Calculated properties

Within r²SCAN, Sr4As2HBr (space group R-3m, no. 166) is found to have a length of lattice vector a of 4.530 Å, a c of 40.97 Å, a D_calc of 3.977 g/cm^3 and an average nearest-neighbor distance of 3.087 Å.
Zn3CdSe2Te2 (space group Pm, no. 6) was studied in LDA, where its reciprocal of the direction-averaged inverse hole effective mass equals 0.132 m0.
Al2Cu2Se3S (space group C2, no. 5) was studied in r²SCAN, where its cell volume per atom equals 20.7 Å³/atom.
AlMn3V2 (space group Cmmm, no. 65) (-0.8% uniaxial deformation along [100]) was studied in r²SCAN (remark: doubtful; without LO-TO splitting), where its highest optical phonon frequency at Γ equals 369 cm⁻¹.
W2VTi (space group F-43m, no. 216) was studied in PBEsol, where its minimum optical phonon frequency ω_min at the Γ point (imaginary modes negative) equals 173.1 cm⁻¹, its electron-phonon interaction constant lambda equals 0.564 and its average distance an electron travels between collisions at room temperature equals 4.519 nm.
Within r²SCAN+D3(BJ), Au2ZnMgK2Se4 (space group C222, no. 21) (remark: doubtful) is found to have an average electron effective mass of 0.39 m0.
V4ZnC2Sb (space group P-6m2) was studied in mBEEF (remark: doubtful: it includes the strain energy of another functional's geometry), where its ΔH_f equals -0.32 eV atom⁻¹.
Within rMS-RPBEl, zirconium diphosphide (space group P6/mmm, no. 191) (keeping the ZrGa2 lattice) is found to have a calculated band gap of 0.00 eV.
Within PBEsol, In4PdSb (space group C2/m, no. 12) is found to have a minimum optical phonon frequency ω_min at the Γ point (imaginary modes negative) of -38.69 cm⁻¹.
Within r²SCAN, NiMoSi2 (space group P4/nmm, no. 129) (remark: doubtful) is found to have a phonon-limited basal-plane resistivity at room temperature of 38.89 μΩ-cm, a ρ_c (phonon-limited, 300 K) of 33.25 μΩ-cm, an electron-phonon interaction constant lambda of 0.093 and an average distance an electron travels between collisions at room temperature of 16.98 nm.
Within r²SCAN+rVV10, MoHfSe3Te (space group P3m1, no. 156) is found to have a length of lattice vector a of 3.508 Å, a c of 13.43 Å, a D_calc of 7.414 g/cm^3 and an average nearest-neighbor distance of 2.637 Å.
SnCdSiO5 (space group C2/c, no. 15) (under an applied pressure of 8 GPa) was studied in MACE-MPA-0 (machine-learned potential) (remark: without LO-TO splitting), where its highest optical phonon frequency at Γ equals 948 cm⁻¹.
Hg2MgS3 (space group Immm, no. 71) was studied in optB86b-vdW, where its D(E) averaged from about 0.2 eV below to about 0.2 eV above E_F equals 0.284 states/eV per atom.
Within sX-LDA, BaKOH (space group P4/nmm, no. 129) is found to have a calculated lowest direct band-gap energy E_dir of 1.540 eV.
Pt2Ir2Sr4C3N (space group Fmmm, no. 69) was studied in HSE06, where its calculated band gap equals 0.00 eV.
In2TlRbCl4 (space group P2/m, no. 10) (+3.6% biaxial strain in (010), no Poisson relaxation) was studied in DD-RSH-CAM, where its calculated lowest direct band-gap energy E_dir equals 4.141 eV.
Within PBEsol, Cu5Ti (space group F-43m, no. 216) is found to have a minimum optical phonon frequency ω_min at the Γ point (imaginary modes negative) of 70.73 cm⁻¹, an electron-phonon interaction constant lambda of 0.930 and an average distance an electron travels between collisions at room temperature of 1.542 nm.
PbSi4C5 (space group I-4, no. 82) was studied in r²SCAN, where its ΔH_f equals 0.05 eV atom⁻¹.
Within PBEsol, PbGe8Si3 (space group P3m1, no. 156) ([1-100]–[11-20] shear strain: +0.75%) (remark: without LO-TO splitting) is found to have a highest optical phonon frequency at Γ of 378 cm⁻¹.
VTaSi (space group P4/nmm) (on the lattice of HfTaSi) was studied in PBEsol, where its D(E) averaged from about 0.2 eV below to about 0.2 eV above E_F equals 0.960 states/eV per atom, its Drude plasma energy ħω_p averaged over directions equals 3.352 eV, its unscreened plasma energy in the basal plane equals 3.749 eV, its ħω_p,c equals 2.364 eV, its orientation-averaged ρλ product equals 13.94 10⁻¹⁶ Ω m² and its resistivity–mean free path product in the basal plane equals 12.09 10⁻¹⁶ Ω m².
Within EAM (force field), TaPt (space group Cmcm) (-3% biaxial strain in the (010) plane) is found to have a minimum optical phonon frequency ω_min at the Γ point (imaginary modes negative) of 17.23 cm⁻¹.
RuNiCaSi2 (space group I-4m2, no. 119) was studied in MACE-MPA-0 (machine-learned potential), where its incompressibility equals 108 GPa.
SiGe7 (space group P-4m2, no. 115) (-2% uniaxial deformation along [110]) was studied in PET-OMAD-S (machine-learned potential), where its strain energy equals 2.126 meV per atom and its axial stress under uniaxial loading (tensile positive) equals -1.508 GPa.
Within PBEsol, KLaO2 (space group P63/mmc) is found to have a modulus of rigidity (Hill average) of 32.79 GPa, a modulus of elasticity (Hill average) of 85.06 GPa, a C11 of 162.0 GPa, a C12 of 59.93 GPa and a C13 of 27.90 GPa.